Q: What does hybrid DFT (HSE06) give for Rb₂AsOF₅ (I4mm) (biaxially strained by -0.5% in the (110) plane)?
A: The computed E_g (direct) is 5.468 eV.